Simulation summary

Within harmonic transition-state theory on r2SCAN+rVV10//rev-vdW-DF2, SiBr2N(CH3)2* → N(CH3)2* + SiBr2* on the Si-terminated TiSi(210) surface (b < c < a) (remark: the same calculation in rev-vdW-DF2 missed its lab check on barriers) is found to have a log10 of the forward rate coefficient in s⁻¹ at 200 °C of 2.9, a log10 of the forward rate coefficient in s⁻¹ at 300 °C of 4.5, a log10 of the forward rate coefficient in s⁻¹ at 400 °C of 5.7 and a log10(k_rev/s⁻¹) at 300 °C, per site at unit coverages of 8.0.
the reaction SiH2CH3* → SiHCH3* + H* on Si-terminated C54-TiSi2(111) was studied in harmonic transition-state theory on RPBE//rev-vdW-DF2, where its log10 of the forward rate coefficient in s⁻¹ at 200 °C equals 9.0, its log10 of the forward rate coefficient in s⁻¹ at 300 °C equals 9.6, its log10 of the forward rate coefficient in s⁻¹ at 400 °C equals 10.0 and its log10(k_rev/s⁻¹) at 300 °C, per site at unit coverages equals 8.2.
the reaction CHCO* → CH* + CO* on Mo(321) was studied in harmonic transition-state theory on RPBE//rev-vdW-DF2 (remark: the saddle has no imaginary mode on a rigid slab), where its log10 of the forward rate coefficient in s⁻¹ at 200 °C equals 5.2, its log10 of the forward rate coefficient in s⁻¹ at 300 °C equals 6.7, its log10 of the forward rate coefficient in s⁻¹ at 400 °C equals 7.7 and its log10(k_rev/s⁻¹) at 300 °C, per site at unit coverages equals 4.5.
Within harmonic transition-state theory on rev-vdW-DF2, loss of one H atom from adsorbed C2H5 to the surface, forming CH3CH* and H*, on Si-terminated TaSi2(10-12) (remark: this method missed its lab check on barriers) is found to have a log10 of the forward rate coefficient in s⁻¹ at 200 °C of 6.3, a log10 of the forward rate coefficient in s⁻¹ at 300 °C of 7.5, a log10 of the forward rate coefficient in s⁻¹ at 400 °C of 8.3 and a log10(k_rev/s⁻¹) at 300 °C, per site at unit coverages of 8.5.
SiF(CH3)3(a) → Si(CH3)3(a) + F(a) on the Ru(0001) facet was studied in harmonic transition-state theory on RPBE//rev-vdW-DF2 (remark: a lower path, on which other bonds change too, may exist; only an estimate, as no saddle converged; the reactant is unbound in this method, so this means little), where its log10 of the forward rate coefficient in s⁻¹ at 200 °C equals -6.0, its log10 of the forward rate coefficient in s⁻¹ at 300 °C equals -2.9 and its log10 of the forward rate coefficient in s⁻¹ at 400 °C equals -0.6.
Within harmonic transition-state theory on optB88-vdW//rev-vdW-DF2, CH2C(NH2)NH2* → CH2C(NH)NH2* + H* on Ni/Si-terminated NiSi(111) (remark: the same calculation in rev-vdW-DF2 missed its lab check on barriers; the surface itself rearranges) is found to have a log10 of the forward rate coefficient in s⁻¹ at 200 °C of 6.3, a log10 of the forward rate coefficient in s⁻¹ at 300 °C of 7.4, a log10 of the forward rate coefficient in s⁻¹ at 400 °C of 8.2, a log10(k_rev/s⁻¹) at 300 °C, per site at unit coverages of 1.4 and a log10 γ at 300 °C, γ = reaction probability per gas-surface collision of 0.0.
scission of surface-bound CHC(CF3)O into surface-bound CF3CO and CH on Ir(211) was studied in harmonic transition-state theory on r2SCAN+rVV10//rev-vdW-DF2 (remark: the same calculation in rev-vdW-DF2 missed its lab check on barriers), where its log10 of the forward rate coefficient in s⁻¹ at 200 °C equals 4.3, its log10 of the forward rate coefficient in s⁻¹ at 300 °C equals 5.8, its log10 of the forward rate coefficient in s⁻¹ at 400 °C equals 6.9 and its log10(k_rev/s⁻¹) at 300 °C, per site at unit coverages equals -0.5.
the reaction Mo((CH3)3CN)2(N(CH3)2)N* → Mo((CH3)3CN)2N* + N(CH3)2* on Mo/N-terminated β-Mo2N(001) was studied in harmonic transition-state theory on r2SCAN+rVV10//rev-vdW-DF2 (remark: the same calculation in rev-vdW-DF2 missed its lab check on barriers; the program warned about an electronic state), where its log10 of the forward rate coefficient in s⁻¹ at 200 °C equals 5.6, its log10 of the forward rate coefficient in s⁻¹ at 300 °C equals 7.0, its log10 of the forward rate coefficient in s⁻¹ at 400 °C equals 8.0 and its log10(k_rev/s⁻¹) at 300 °C, per site at unit coverages equals 10.0.
the dissociation of CH2CHCH* into CHCHCH* and H* on Si-terminated hexagonal MoSi2(10-11) was studied in harmonic transition-state theory on optB88-vdW//rev-vdW-DF2 (remark: the same calculation in rev-vdW-DF2 missed its lab check on barriers), where its log10 of the forward rate coefficient in s⁻¹ at 200 °C equals 7.3, its log10 of the forward rate coefficient in s⁻¹ at 300 °C equals 8.2, its log10 of the forward rate coefficient in s⁻¹ at 400 °C equals 8.9 and its log10(k_rev/s⁻¹) at 300 °C, per site at unit coverages equals 3.5.
SiFI2(ads) → SiFI(ads) + I(ads) on Si-terminated PtSi(011) (axes b < a < c) was studied in harmonic transition-state theory on r2SCAN+rVV10//rev-vdW-DF2 (remark: the same calculation in rev-vdW-DF2 missed its lab check on barriers; the saddle has no imaginary mode on a rigid slab), where its log10 of the forward rate coefficient in s⁻¹ at 200 °C equals 11.7, its log10 of the forward rate coefficient in s⁻¹ at 300 °C equals 11.8, its log10 of the forward rate coefficient in s⁻¹ at 400 °C equals 11.9 and its log10(k_rev/s⁻¹) at 300 °C, per site at unit coverages equals 7.7.
the decomposition of adsorbed NH2 to adsorbed NH and adsorbed H on the nitrogen-terminated (10-11) face of ε-TaN was studied in harmonic transition-state theory on RPBE//rev-vdW-DF2, where its log10 of the forward rate coefficient in s⁻¹ at 200 °C equals 3.2, its log10 of the forward rate coefficient in s⁻¹ at 300 °C equals 4.9, its log10 of the forward rate coefficient in s⁻¹ at 400 °C equals 6.2 and its log10(k_rev/s⁻¹) at 300 °C, per site at unit coverages equals -1.1.
Within harmonic transition-state theory on RPBE//rev-vdW-DF2, the surface reaction Ti(CH3C(CH2)CH3)F3(ads) → TiF3(ads) + CH3C(CH2)CH3(ads) on Al-terminated Al3Ti(110) (remark: no saddle was found on the path) is found to have a log10 of the forward rate coefficient in s⁻¹ at 200 °C of 13.0, a log10 of the forward rate coefficient in s⁻¹ at 300 °C of 13.1, a log10 of the forward rate coefficient in s⁻¹ at 400 °C of 13.1 and a log10(k_rev/s⁻¹) at 300 °C, per site at unit coverages of 11.5.
the reaction AlH(N(CH3)2)2* → AlH(N(CH3)2)* + N(CH3)2* on Al/Rh-terminated RhAl(110) was studied in harmonic transition-state theory on rev-vdW-DF2 (remark: this method missed its lab check on barriers), where its log10 of the forward rate coefficient in s⁻¹ at 200 °C equals 5.0, its log10 of the forward rate coefficient in s⁻¹ at 300 °C equals 6.6, its log10 of the forward rate coefficient in s⁻¹ at 400 °C equals 7.7, its log10(k_rev/s⁻¹) at 300 °C, per site at unit coverages equals 9.7 and its log10 γ at 300 °C, γ = reaction probability per gas-surface collision equals 0.0.
loss of one H atom from adsorbed CH3C(CH3)N to the surface, forming CH3C(CH2)N* and H*, on Al-terminated Al3Ta(110) was studied in harmonic transition-state theory on RPBE//rev-vdW-DF2, where its log10 of the forward rate coefficient in s⁻¹ at 200 °C equals -2.1, its log10 of the forward rate coefficient in s⁻¹ at 300 °C equals 0.3, its log10 of the forward rate coefficient in s⁻¹ at 400 °C equals 2.0 and its log10(k_rev/s⁻¹) at 300 °C, per site at unit coverages equals 9.5.
the reaction Ti(CH3CH(CH3)O)4* + H* → Ti(CH3CH(CH3)O)3* + CH3CH(CH3)OH* on N/Ti-terminated TiN(100) was studied in harmonic transition-state theory on rev-vdW-DF2 (remark: this method missed its lab check on barriers; the saddle is only one stage's, and another may be higher; DFT didn't follow the whole path), where its log10 of the forward rate constant in s⁻¹ at 200 °C, per site at unit coverages equals -4.9, its log10 of the forward rate constant in s⁻¹ at 300 °C, per site at unit coverages equals -1.5, its log10 of the forward rate constant in s⁻¹ at 400 °C, per site at unit coverages equals 0.8 and its log10(k_rev/s⁻¹) at 300 °C, per site at unit coverages equals 9.7.
the reaction cyclo[CCHCH2CHCHCHCHCH]* → CHCHCHCHCHCH2CHC* on Al-terminated θ-CuAl2(001) was studied in harmonic transition-state theory on RPBE//rev-vdW-DF2, where its log10 of the forward rate coefficient in s⁻¹ at 200 °C equals 0.8, its log10 of the forward rate coefficient in s⁻¹ at 300 °C equals 3.0, its log10 of the forward rate coefficient in s⁻¹ at 400 °C equals 4.5 and its log10 of the reverse rate constant in s⁻¹ at 300 °C equals -0.1.
CH3CCC(CH3)O* → CH3CCCCH3* + O* on Al/Ni-terminated NiAl(110) was studied in harmonic transition-state theory on rev-vdW-DF2 (remark: this method missed its lab check on barriers), where its log10 of the forward rate coefficient in s⁻¹ at 200 °C equals 4.1, its log10 of the forward rate coefficient in s⁻¹ at 300 °C equals 5.6, its log10 of the forward rate coefficient in s⁻¹ at 400 °C equals 6.7, its log10(k_rev/s⁻¹) at 300 °C, per site at unit coverages equals 3.0 and its log10 γ at 300 °C, γ = reaction probability per gas-surface collision equals 0.0.
the reaction SiHCl* → SiCl* + H* on Rh(111) was studied in harmonic transition-state theory on optB88-vdW//rev-vdW-DF2 (remark: the same calculation in rev-vdW-DF2 missed its lab check on barriers; the saddle is mainly another motion than the bond's breaking), where its log10 of the forward rate coefficient in s⁻¹ at 200 °C equals 10.7, its log10 of the forward rate coefficient in s⁻¹ at 300 °C equals 11.0, its log10 of the forward rate coefficient in s⁻¹ at 400 °C equals 11.3 and its log10(k_rev/s⁻¹) at 300 °C, per site at unit coverages equals 5.2.
Within harmonic transition-state theory on r2SCAN+rVV10//rev-vdW-DF2, the reaction SiClCH3* → CH3* + SiCl* on Si-terminated NbSi2(10-12) (remark: the same calculation in rev-vdW-DF2 missed its lab check on barriers; the surface itself rearranges) is found to have a log10 of the forward rate coefficient in s⁻¹ at 200 °C of 1.6, a log10 of the forward rate coefficient in s⁻¹ at 300 °C of 3.4, a log10 of the forward rate coefficient in s⁻¹ at 400 °C of 4.7 and a log10(k_rev/s⁻¹) at 300 °C, per site at unit coverages of -1.0.
the reaction CHCCHC* → 2 CHC* on Cu(111) was studied in harmonic transition-state theory on rev-vdW-DF2 (remark: this method missed its lab check on barriers), where its log10 of the forward rate coefficient in s⁻¹ at 200 °C equals 3.3, its log10 of the forward rate coefficient in s⁻¹ at 300 °C equals 5.2, its log10 of the forward rate coefficient in s⁻¹ at 400 °C equals 6.5 and its log10(k_rev/s⁻¹) at 300 °C, per site at unit coverages equals 6.5.
the reaction cyclo[C(CH2CH3)(Si)CHCHCHCH]* → (EtCp)* + Si* on Ni-terminated δ-Ni2Si(100) (axes b < a < c) was studied in harmonic transition-state theory on RPBE//rev-vdW-DF2, where its log10 of the forward rate coefficient in s⁻¹ at 200 °C equals 7.0, its log10 of the forward rate coefficient in s⁻¹ at 300 °C equals 8.2 and its log10 of the forward rate coefficient in s⁻¹ at 400 °C equals 9.0.
Within harmonic transition-state theory on RPBE//rev-vdW-DF2, the surface reaction cyclo[C(CHCH2)CHCHCHCH](ads) → cyclo[C(CCH2)CHCHCHCH](ads) + H(ads) on IrAl(110) with mixed Al/Ir termination is found to have a log10 of the forward rate coefficient in s⁻¹ at 200 °C of 2.6, a log10 of the forward rate coefficient in s⁻¹ at 300 °C of 4.5, a log10 of the forward rate coefficient in s⁻¹ at 400 °C of 5.8 and a log10(k_rev/s⁻¹) at 300 °C, per site at unit coverages of 7.0.
Within harmonic transition-state theory on rev-vdW-DF2, the elementary step *Al(CH3)3 + *WCl5 → *Al(CH3)3Cl + *WCl4 on the W(110) surface (remark: this method missed its lab check on barriers; only an estimate, as no saddle converged) is found to have a log10 of the forward rate constant in s⁻¹ at 200 °C, per site at unit coverages of 11.2, a log10 of the forward rate constant in s⁻¹ at 300 °C, per site at unit coverages of 11.6 and a log10 of the forward rate constant in s⁻¹ at 400 °C, per site at unit coverages of 11.9.